## B4 magnesia
HSE06 hybrid DFT results
theoretical minimum direct band gap: 5.15 eV
theoretical electronic band gap Eg with SOC included: 5.15 eV
observed: MgO (Fm-3m): band gap = 7.7 eV (approximate); MgO (rock-salt, Fm-3m): band gap = 8.0 eV (approximate value)

## AcGeRuO6 in P-31c
r2SCAN meta-GGA results
ΔEf: -2.16 eV/atom

## LaAgGa intermetallic in P-6m2
r2SCAN meta-GGA results
interband contribution to ε2 at 3 eV: 8.8
interband contribution to ε2 at 5 eV: 6.1

## gold tin antimonide (AuSn3Sb2) in Immm
r²SCAN+rVV10 results
ρλ figure of merit along the worst transport axis: 10.9 ×10⁻¹⁶ Ω m²

## IrPt2 in P-3m1
r2SCAN meta-GGA results
L*: 90
CIELAB a*: 1
b* value: 2
chroma C*: 2

## potassium thallium gallium iodide (KTl2GaI4) in P2/m
r²SCAN+rVV10 results
Bader partial charge averaged over K sites: 0.81 e
Bader partial charge averaged over Tl sites: 0.59 e
Bader partial charge averaged over Ga sites: 0.58 e
Bader partial charge averaged over I sites: -0.64 e

## La2Ni4Ga3Sn intermetallic in P-4m2
r2SCAN meta-GGA results
theoretical electronic band gap Eg with SOC included: 0.00 eV

## dysprosium hexacyanocobaltate (DyCo(CN)6) in P63/mmc
r²SCAN shifted to the HSE06 gap results
zero-frequency electronic refractive index: 1.56
electronic part of the relative permittivity (εel): 2.44
n at 589 nm: 1.58
birefringence in the long-wavelength limit: 0.024
Δn(589 nm): 0.026
νd: 38

## gadolinium iridate (Gd2Ir2O7) in Fd-3m
r2SCAN meta-GGA results
density of states at the Fermi energy: 0.26 per eV per atom

## TiTaNi14 in P4/mmm
r2SCAN meta-GGA results
Bader partial charge averaged over Ti sites: 1.47 e
Bader partial charge averaged over Ta sites: 1.33 e
Bader partial charge averaged over Ni sites: -0.20 e

## C18H14Cl2N2Zn in P-1
r²SCAN+rVV10 results
zz component of the Zn electric-field-gradient tensor in its principal axis system: 1.12 ×10²¹ V/m²
Zn quadrupolar asymmetry parameter ηQ: 0.76
unsigned quadrupole coupling constant (QCC) of Zn: 3.30 MHz
highest ν_NQR(Zn): 0.908 MHz

## Rb2SrI3Br in Immm
r²SCAN+rVV10 shifted to the HSE06 gap results
zero-frequency electronic refractive index: 1.71
electronic part of the relative permittivity (εel): 2.94
n at 589 nm: 1.75
birefringence in the long-wavelength limit: 0.025
Δn(589 nm): 0.029
νd: 26

## palladium sulfide (Pd3S8) in R-3
r2SCAN meta-GGA results
ρλ figure of merit along the worst transport axis: 19.8 ×10⁻¹⁶ Ω m²

## barium palladium oxide (BaPd2O4) in I41/a
r2SCAN meta-GGA results
Ba 5d projected DOS at the Fermi level (states/eV per Ba atom): 0.061
Pd 4d projected DOS at the Fermi level (states/eV per Pd atom): 0.74
O 2p projected DOS at the Fermi level (states/eV per O atom): 0.37

## C17H15BrO in P-1
r²SCAN+rVV10 results
theoretical band-gap energy: 2.18 eV

## bismuth indium telluride (BiInTe3) in P21/m
r²SCAN+rVV10 results
effective mass of electrons: 0.25 m_0